Calculated properties

crystal, symmetry, case, theory, result
Al3GaAsSb3, "P3m1, #156", biaxially strained by +1% in the (10-10) plane, PET-OMAD-S (machine-learned potential), total energy per atom referenced to zero strain 1.850 meV per atom; mean biaxial stress (tension positive) 1.064 GPa
Pt6GeSi2, "Fmmm, #69", biaxially strained by -0.8% in the (001) plane, PET-OMAD-S (machine-learned potential), total energy per atom referenced to zero strain 2.123 meV per atom; mean biaxial stress (tension positive) -2.628 GPa
MnFe2, "C2/m, #12", +3% strain applied along the [010] axis, PET-OMat-S (machine-learned potential), total energy per atom referenced to zero strain 1.540 meV per atom; uniaxial normal stress (compression negative) 2.150 GPa
TlKMg2Cs2Te4, "Cm, #8", +3% [100]/[010] shear strain, r2SCAN, total energy per atom referenced to zero strain 1.429 meV per atom; shear stress 0.361 GPa